Calculated properties

We ran PBEsol on intermetallic Ba5Zn4Cd2 (Amm2, orthorhombic) and found that its enthalpy of formation is -0.19 eV/atom.
We ran r2SCAN on the Ge_As defect (next to 1 Al and 3 Ga) in GaAl5As3Sb3 (P3m1, trigonal) (substituted fraction x = 1/12) and found that its cell parameter a is 4.180 angstrom, its c lattice constant is 20.68 angstrom, its average distance from the impurity site to the 4 nearest atoms is 2.459 angstrom and its volumetric strain based on volume per atom is -0.059 %.
When a sheet of Nb2CSe2 (P-3m1) (2 layers) is calculated with PBEsol+DMFT, the calculated bandgap energy is 0.00 eV.
When a (11-20) slab of CaLaPTe (R3m, rhombohedral) (slab thickness = 15.1 Å) is calculated with HSE12, the calculated Eg^dir is 1.550 eV.
We ran HSE06 on a neutral Zn vacancy (site 3 of 3) in Y2AgZn4Al3 (P-4m2) (30-atom cell, from the pure elements) (remark: doubtful: it includes the strain energy of another functional's geometry) and found that its defect formation enthalpy ΔHf is 0.79 eV.
When the Pd_Ru defect in cerium ruthenium silicide CeRuSi3 (I4mm, tetragonal) (substituted fraction x = 1/5) is calculated with HSE06 (remark: doubtful: it includes the strain energy of another functional's geometry), the substitution energy E_sub is 0.48 eV.
We ran MS-PBEl on the titanium osmium ruthenium silicide TiOsRuSi (F-43m, cubic) and found that its calculated bandgap energy is 0.24 eV.
We ran TASK on the silver aluminum tin telluride AgAlSnTe4 (I-4, tetragonal) and found that its calculated max. energy gap near EF is 1.203 eV and its calculated energy separation between the highest filled and lowest empty states is 1.203 eV.
We ran r2SCAN+SOC on Y7LuAsP3Te4 (C2/m, monoclinic) (two widely spaced dopants) (remark: doubtful: it includes the strain energy of another functional's geometry) and found that its energy of the pair relative to the two isolated defects is 0.023 eV.
We ran LDA on Cl substituting for Se in ZrGeSeTe3 (Cmc21) (1 in 6) and found that its calculated max. energy gap near EF is 0.336 eV and its calculated energy separation between the highest filled and lowest empty states is 0.000 eV.
When the Ir_Rh defect (next to 1 Au and 6 La) in intermetallic La6Rh2CoAu (R3, rhombohedral) (substituted fraction x = 1/8) is calculated with r2SCAN, the cell parameter a is 7.182 angstrom, the c lattice constant is 19.96 angstrom, the average distance from the impurity site to the 7 nearest atoms is 2.945 angstrom and the volumetric strain based on volume per atom is 0.262 %.
When intermetallic Sc5Ru (P-1, triclinic) is calculated with HISS, the calculated bandgap energy is 0.00 eV.
When the neutral V_Mg defect (next to 1 Au, 5 La, 4 Mg and 2 Ni) in intermetallic Mg4La2NiAu (Amm2, orthorhombic) (supercell size: 32 atoms, reference: pure elements) is calculated with HSE06 (remark: doubtful: it includes the strain energy of another functional's geometry), the defect formation enthalpy ΔHf is 1.72 eV.
We ran MN15 on B-type Sc2O3 (C2/m, monoclinic) and found that its calculated max. energy gap near EF is 7.101 eV and its calculated energy separation between the highest filled and lowest empty states is 7.101 eV. Experiment gives Sc2O3 (Ia-3) a band gap of 6.0 eV (approximate).
When a (101) slab of intermetallic CaY2Au3 (P4/mmm, tetragonal) (slab thickness = 10.1 Å) is calculated with WC (remark: doubtful: it includes the strain energy of another functional's geometry), the surface energy σ is 1.22 J m-2.
When a neutral S vacancy (site 3 of 4) in ZrTi2VS8 (P-1) (36-atom cell, from the pure elements) is calculated with SevenNet-l3i5 (machine-learned potential), the defect formation enthalpy ΔHf is 1.30 eV.
We ran HSE06 on a (110) slab of intermetallic Sc8FeCu2 (C2/m, monoclinic) (slab thickness = 4.5 Å) (remark: doubtful: it includes the strain energy of another functional's geometry) and found that its surface energy σ is 1.37 J m-2.
When the Sn_In defect in Ti2Ir2Co2ZnIn (P-4m2, tetragonal) (substituted fraction x = 1/4) is calculated with LDA, the density of states within about 0.4 eV of the Fermi energy is 0.604 states/eV per atom, the spin polarisation in the vicinity of the Fermi level is 20.51 %, the total magnetic moment per cell is 4.869 μB and the largest on-site spin moment is 0.596 μB.
We ran rVV10 on an atomically thin sheet of InGa5Se5S (Cm, monoclinic) (2-layer) (remark: doubtful) and found that its E_vac − E_CBM is 4.50 eV.
When the Al_Mo defect (site 2 of 2) in ordered W0.5Mo0.5S2 (R3m, rhombohedral) (dopant: Al, 16.7%) is calculated with PBE0 (remark: doubtful: the moment doesn't fit the electron count, so bands are partly filled on this k-mesh), the calculated energy separation between the highest filled and lowest empty states is 0.000 eV, the total magnetic moment per cell is 0.778 μB and the largest on-site spin moment is 0.201 μB.
When the Fe_Pt defect (site 3 of 5) in intermetallic Rh3Pt12Cu (P4/mmm, tetragonal) (dopant: Fe, 8.33%) is calculated with TM, the density of states within about 0.4 eV of the Fermi energy is 1.239 states/eV per atom, the spin polarisation in the vicinity of the Fermi level is -0.94 %, the total magnetic moment per cell is 4.784 μB and the largest on-site spin moment is 3.204 μB.
We ran HSE06 on the (100) surface of In2Ga3P4As (Imm2) (8.0 Å film) and found that its E_vac − E_CBM is 3.81 eV.
We ran MACE-MPA-0 (machine-learned potential) on intermetallic Pt3Au (Pm-3m, cubic) and found that its isotropic shear modulus μ (Hill approximation) is 47.66 GPa, its Hill Young's modulus EH is 132.9 GPa, its ΔH_mix from the Fm-3m end members Pt and Au is 71.06 meV per atom, its Poisson's ratio νH in the Hill approximation is 0.394, its polycrystalline P-wave velocity is 3.677 km/s and its polycrystalline transverse sound velocity is 1.538 km/s.
When the (010) surface of Tl2Se5 (C2/m) (12.3 Å film) is calculated with HSE06, the surface energy σ is 0.08 J m-2.